First-principles data

We ran HSE06 on r²SCAN geometries on GaAlAs2 (space group P-4m2) in which Be replaces 6.25% of the Al atoms (6.8×10²⁰ cm⁻³) (atomically ordered alloy, neutral dopants on a regular lattice, r2SCAN cell of the dopant-free crystal, SOC off) (remark: not checked against measurements) and found that its Fermi level below the valence band edge is 0.202 eV and its Fermi level below the conduction band edge is 1.963 eV.

When F on O's site in amorphous InGaZnO4 (cooled at 270 K/ps) (at an O site originally bonded to Zn at 1.87 Å, Zn at 1.98 Å, In at 2.08 Å, In at 2.22 Å) is calculated with HSE06 (relaxed in HSE06) (remark: a learned potential made the glass; not checked against measurements; one site in one model), the Fermi level, counted upwards from the conduction band minimum, at which the ion takes two electrons and parts into a neutral O vacancy and a distant ion (charge +1) is 0.67 eV.

When Sn on C's site in Ta2AlC in P63/mmc is calculated with PBEsol on r²SCAN geometries (remark: not checked against measurements), the solution energy (against bulk Sn and diamond) is 9.08 eV.

We ran LAK on r²SCAN geometries on an In atom (bonded to 5 O; to 4 O without the defect; 3.90 Å from the defect) at an O vacancy holding one H (charge -1; as H on metal; the missing O was bonded to 2 In and 2 Ga; nearest metals Ga at 1.8 Å, In at 2.3 Å, In at 2.6 Å, Ga at 3.4 Å and Ga at 3.5 Å) in non-crystalline In-Ga oxide of metal composition In:Ga = 3:1 (remark: such values missed their lab check, which had only other elements; a learned potential made the glass; the structure isn't a minimum in HSE06; it may ionize in a larger cell; metals trap two of the electrons, and in HSE06 such forms are almost never as stable as charge +1; includes a lasting rearrangement of the glass) and found that its quadrupole coupling C_Q of ¹¹⁵In is -148 MHz.

We ran r2SCAN on a Zn atom (bonded to 4 O; 3.20 Å from the defect) at interstitial H (charge +1; as a hydroxyl; nearest metals Ga at 2.5 Å, In at 2.6 Å, In at 2.6 Å, In at 2.8 Å and Zn at 3.2 Å) in a-In–Ga–Zn–O with cation ratio In:Ga:Zn = 2:3:1 (remark: such values missed their lab check; a learned potential made the glass; includes a lasting rearrangement of the glass; the sign means little, as η is near 1) and found that its quadrupole coupling C_Q of ⁶⁷Zn is 25.4 MHz and its field-gradient asymmetry η is 0.93.

When the intermediate in the aqueous cleavage of the Si-C bond of Si(OH)3-CH2Si(OH)3 (a cluster model of SiC or SiCO) by HF (3 further explicit waters, etchant at 1 mol/L, associative path; at this point: adduct) is calculated with ωB97M-V/SMD//B3LYP-D4, the Si-C Wiberg bond order (bond to the leaving group) is 0.71, the intrinsic atomic orbital charge on the central Si is 1.83 e, the intrinsic atomic orbital charge on the leaving C is -1.19 e and the Si-F Wiberg bond order (new bond) is 0.42.

When the phosphorus interstitial in orthorhombic iridium monosilicide in No. 62 (host Si forced off its site and replaced there by P, exposed to 1 bar P2 gas, compound formation suppressed) is calculated with r2SCAN (remark: not checked against measurements; the lowest interstitial has a host atom off its site, which may take a high barrier to reach; in the undisturbed crystal it would dissolve less, bind to vacancies more strongly and perhaps move faster), the log10 of the solubility in P atoms per host atom (100 °C) is -18.9, the log10 of the solubility in P atoms per host atom (400 °C) is -12.5 and the log10 of the solubility in P atoms per host atom (800 °C) is -9.5.

We ran DD-PBE0 on HSE06 geometries on a complex of a nitrogen self-interstitial and a gallium dopant on an aluminum site in 2H-aluminium nitride (charge +1, spin 1, about Cs symmetry, nucleus: Al with 4 N at 1.85 to 1.90 Å, 1.9 Å from the atom with the most spin) and found that its quadrupole coupling eQVzz/h of ²⁷Al is 14.4 MHz and its net spin on the atom (in its Voronoi cell) is 0.035 electrons.

We ran r²SCAN molecular dynamics on the recoil ejection of SiCl from the surface of Si(110) with an on-top H monolayer (one per top Si) plus an additional 0.8 HCl per nm² (COM kick to SiCl along the outward normal, 3 Si-Si bonds to slab, group's Si at depth 2.59 Å from topmost atom, A_cell = 1.25 nm², T = 0 K) (remark: this method missed its lab check on differences between elements' cohesive energies; the threshold for a recoil of one of its atoms alone could be quite different) and found that its threshold recoil energy is 10.3 eV and its ratio of the threshold recoil energy to the frozen-atom removal energy is 1.55.

We ran PBEsol ΔSCF on r²SCAN+rVV10 geometries on a surface Mo atom (bonded to 10 Mo, and to Br of the adsorbate; level with the adsorbate-free surface's top heavy atom; one of 6 alike) beside intact adsorbed TiBr4 on bare Mo(110) slab (coverage 0.89 × 10¹⁴ cm⁻²) (remark: its lab check passed, but had no case like this; partly dissociated, with a bond stretched by over 18%; at best metastable, as a reacted form is lower) and found that its core-level Mo 3d5/2 binding energy (from the Fermi level, calibrated to one measured line) is 227.68 eV and its core-level Mo 3d5/2 binding-energy shift (relative to the substrate's own line) is -0.21 eV.

We ran r²SCAN+rVV10 on the etch step (*O)2SiF2 + NF3(g) → (*O)SiF3 + *ONF2 (NF3 breaking the Si-O back bond) on non-crystalline SiO2 bearing 4.1 fluorine atoms per nm² (Si site, starting coordination 2 F (1.56, 1.58 Å) + 2 O (1.60, 1.61 Å), rupture of the 1.61 Å bond, lateral cell area 1.45 nm²) (remark: this method missed its lab check on barriers; a lower path may exist; one patch of a glass that a learned potential made; one site of one small amorphous model; the surface is metastable, as it has a lower form) and found that its activation barrier (from the adsorbed state) is 2.01 eV, its transition-state energy (relative to the separated reactants) is 1.69 eV, its reverse barrier is 1.98 eV and its overall barrier (largest rise from any state to a later one) is 2.01 eV.

We ran r2SCAN on monoclinic zirconium oxide in No. 14 (baddeleyite, a < b < c, β = 99°, uniaxial tensile stress along [010]) (remark: not checked against measurements; the functionals may not fail in the same way) and found that its engineering tensile strain at the peak stress is 11.2 %.

When the reaction N-H* + SiMe4 → N-SiMe3* + CH4 (first ligand exchange) on β-Si3N4(0001) with 6.0 NH2 and 6.0 NH per nm² (1.50 nm² cell) is calculated with RPBE//r²SCAN+rVV10 (remark: not checked against measurements), the adsorption energy before reaction (negative if bound) is 0.19 eV, the reaction energy (from the separated reactants to the separated products) is -0.25 eV, the reaction energy (from the separated reactants to the adsorbed products, before desorption) is -0.17 eV and the desorption energy of the gaseous product is -0.08 eV.

When the ligand transfer F* + Al(C2H5)3 → C2H5* + AlF(C2H5)2, which hands C2H5 to a top Al atom (originally bonded to 6 F) on six-coordinate site of α-AlF3(01-12) (surface area of 1.92 nm² per cell) is calculated with r²SCAN+rVV10 (remark: not checked against measurements; the product has a lower form), the reaction energy (from the separated reactants to the separated products) is 0.90 eV and the desorption energy of the gaseous product is 2.42 eV.

We ran r2SCAN on an O atom (bonded to 2 Ga and 1 Zn; 2.99 Å from the defect) at an O vacancy holding one H (charge +1; as H on metal; the missing O was bonded to 2 Ga and 2 Zn; nearest metals Ga at 1.8 Å, Ga at 2.1 Å, Zn at 2.4 Å, Zn at 2.4 Å and Zn at 3.5 Å) in amorphous Ga-Zn oxide (Ga:Zn = 1:1) (remark: not checked against measurements; a learned potential made the glass; without the cell's charged background, about 0.2 eV higher per unit of positive charge; with the core hole its sign may differ) and found that its initial-state O 1s binding-energy shift (relative to its element's mean in the defect-free film) is 0.06 eV and its initial-state O 1s binding-energy shift (relative to the same atom without the defect) is -0.06 eV.

When a surface Zn atom (bonded to 4 O, and to Cl of the adsorbate; 1.1 Å below the adsorbate-free surface's top heavy atom) beside intact adsorbed HfCl4 on hydroxylated wz-ZnO(0001) (5.6 μ-OH nm⁻²) (coverage 0.92 × 10¹⁴ cm⁻²) is calculated with r²SCAN ΔSCF on r²SCAN+rVV10 geometries (remark: its lab check passed, but had no case like this; the slab has an unscreened polarization field; the slab's own field lowers the top's lines by roughly 0.2 eV against the substrate's; its calibration, in a metal, may not carry over; a bond of the surface opens), the core-level Zn 2p3/2 binding energy (from the vacuum level of the adsorbate-free surface, calibrated to one measured line) is 1024.42 eV.

We ran HSE06 on a regular Si-Si bond with added H and F near the interface of SiO2 on Si(001) (model 3) (1.6 Å into the Si from interface 1) (remark: one site in one model; the defect moves or rebonds away from this site; its depth differs with its charge) and found that its net spin moment (charge state +1) is 1 μB and its largest Hirshfeld spin of one atom, on Si (charge state +1) is 0.54 μB.

We ran r²SCAN with HSE06 band edges on the platinum interstitial in zinc blende ZnSe in No. 216 (remark: a lower state may be missing; such peaks were too low in GaN) and found that its emission peak if radiative (electron capture at charge +1) is 1.57 eV.

We ran r²SCAN ΔSCF on a complex of the oxygen interstitial and a silicon-on-carbon antisite in 4H-carborundum in No. 186 (4H polytype, charge -2, on the C site with 4 Si at 1.88 to 1.90 Å, atom: Si with 4 Si at 2.13 to 2.16 Å and 1 O at 2.21 Å, part of the defect) (remark: such values missed their lab check; the frozen core may make Si's shifts 10 to 20% too large) and found that its core-level Si 2p binding-energy shift (relative to the mean over Si's sites in the perfect crystal) is -4.04 eV, its initial-state part of the Si 2p shift (relative to the mean over Si's sites in the perfect crystal) is -3.66 eV and its final-state (screening) part of the Si 2p shift (relative to the mean over Si's sites in the perfect crystal) is -0.38 eV.

When an O atom (in ClMoO2; bonded to Mo, and to Cu of the surface) of the adsorbed product of the step MoO2Cl2 → MoO2Cl* + Cl* on bare Cu(110) (coverage 0.93 per nm²) is calculated with r²SCAN on r²SCAN+rVV10 geometries (remark: not fully relaxed in its magnetic state; the product may have lower forms), the Bader charge of O (ground state) is -0.90 e, the Bader charge of O (with the core hole, counting its charge) is -0.65 e and the adsorbate's gain of Bader electrons with the core hole (which overstates the charge transfer) is 0.86.

When the band of the C-C stretch of CH3 bonded to C (mixed with the rock of CH3 bonded to C; the lower in wavenumber of 2 such; one mode per cell) at the reacting site after the step OH* + EtSH → SEt* + H2O on hydroxylated (-111)-oriented monoclinic HfO2 surface with 2.3 × 10¹⁴ terminal and 2.3 × 10¹⁴ bridging OH per cm² (in-plane cell area of 1.3 nm²) is calculated with PBEsol (remark: not checked against measurements; the product may have lower forms), the infrared intensity (per cell, field normal to the surface) is 0.5 km/mol.

When the transfer of CH3 from Al(acac)(CH3)* to the surface, forming Al(acac)* and CH3*, on Pt(111) (acac: acetylacetonate) is calculated with harmonic transition-state theory on rev-vdW-DF2 (remark: this method missed its lab check on barriers), the log10 of the forward rate constant in s⁻¹ (200 °C) is 11.6, the log10 of the forward rate constant in s⁻¹ (300 °C) is 11.8, the log10 of the forward rate constant in s⁻¹ (400 °C) is 12.0 and the log10 of the backward rate constant in s⁻¹ (300 °C, per site at unit coverages) is 8.1.

When the gas-phase dissociation NbF5(NCMe) → NbF5 + MeCN (NCMe: acetonitrile) is calculated with ωB97M-V//ωB97X-D3(BJ) (remark: not checked against measurements), the bond dissociation energy at 0 K is 0.86 eV.

We ran PBEsol + non-self-consistent spin-orbit coupling on rescaled r²SCAN geometries on a free-standing 1.88 nm thick (101) film of Al3Hf in I4/mmm (D022 structure, 21 atomic layers, both faces Al-terminated and cut 0.90 Å above the next Al layer, 300 K, current along [1-1-1]) (remark: not checked against measurements; partly reconstructed from the ideal cut) and found that its ballistic conductance per width is 8.87 G₀/nm, its ballistic conductance per cross-sectional area is 0.366 ×10¹⁵ S/m², its ratio to the bulk's ballistic conductance per area is 0.763 and its ratio to the bulk's conductivity (at the same constant relaxation time) is 0.611.

We ran PBEsol on HSE06 geometries on a complex of a sodium dopant on a magnesium site and a gallium dopant on a magnesium site in B1 magnesia (charge -1, spin 1/2, about C2v symmetry, nucleus: Mg with 6 O at 2.03 to 2.12 Å, 4.31 Å from the atom with the most spin, mean of 2 alike) (remark: this charge is never the stable one; the isotropic part lacks core polarization) and found that its isotropic ²⁵Mg hyperfine coupling a is -8.94 MHz and its axial ²⁵Mg hyperfine coupling b (A∥ = a + 2b) is -0.28 MHz.

When the gas-phase abstraction W((CH3)3CN)2(N(CH3)2)2 + OH → W(CH3C(CH2)(CH3)N)((CH3)3CN)(N(CH3)2)2 + H2O is calculated with ωB97X-D3(BJ), the C-H distance (reacting bond in the first reactant) is 1.10 Å, the C-H Mayer bond order (reacting bond in the first reactant) is 0.96, the Hirshfeld charge on the W in the first reactant is 0.65 e and the Hirshfeld charge on the C at the reaction site in the first reactant is -0.12 e.

We ran HSE06 on an O vacancy near the interface of HfO2/SiO2 on Si(001) (2.3 Å into the amorphous SiO2 from interface 3, the second interface of SiO2 with HfO2, at a site bonded to 2 Si) (remark: one site in one model) and found that its net spin moment (charge state +1) is 1 μB, its shortest distance across the vacancy, Si-Si (charge state +1) is 5.13 Å and its largest Hirshfeld spin of one atom, on Si (charge state +1) is 0.69 μB.

We ran HSE06 on Si on P's site in zinc-blende GaP in F-43m (in its lowest form at each charge) (remark: not checked against measurements) and found that its isotropic principal value of the elastic dipole (positive if it expands the crystal) (charge -1, Fermi level at the valence band top) is 2.2 eV.

We ran HSE06 on a complex of a silicon dopant on a hafnium site and an aluminum dopant on a zirconium site in ordered Hf0.5Zr0.5O2 in No. 7 (polar orthorhombic phase, Hf and Zr in alternate (001) planes, charge 0, spin 1/2, about C1 symmetry, nucleus: Al with 6 O at 1.91 to 2.12 Å, part of the defect, 4.34 Å from the atom with the most spin) (remark: a lower, rearranged state exists) and found that its quadrupole coupling eQVzz/h of ²⁷Al is 3.29 MHz, its field-gradient asymmetry η is 0.64 and its net spin on the atom (in its Voronoi cell) is 0.000 electrons.

When perovskite-type SrZrO3 with 2 Nd and 1 vacancy, both on the Sr sublattice, per 8 formula units (lowest-energy configuration found, zero stress, space group Pm, pseudocubic axes a ≤ b ≤ c, single-domain response at 0 K and constant strain) is calculated with LDA (remark: the same calculation in r2SCAN+rVV10 missed its lab check), the mean static permittivity is 27.8, the static permittivity along a is 29.7, the static permittivity along b is 27.9 and the static permittivity along c is 25.8.

When the reaction ZrCp2Cl2* + Al(CH3)2* → ZrCp2Cl* + Al(CH3)2Cl* on Al-terminated D023-ZrAl3(110) is calculated with harmonic transition-state theory on optB88-vdW//rev-vdW-DF2 (remark: the same calculation in rev-vdW-DF2 missed its lab check on barriers; only an estimate, as no saddle converged), the log10 of the forward rate constant in s⁻¹ (200 °C, per site at unit coverages) is 7.6, the log10 of the forward rate constant in s⁻¹ (300 °C, per site at unit coverages) is 8.5, the log10 of the forward rate constant in s⁻¹ (400 °C, per site at unit coverages) is 9.1 and the log10 of the backward rate constant in s⁻¹ (300 °C, per site at unit coverages) is 4.1.

When an extra Sb atom in amorphous La2O3 (charge +3, mean over cells' lowest sites) is calculated with r2SCAN (remark: this method missed its lab check; a learned potential made the glass), the distance from Sb to its nearest atom is 1.97 Å.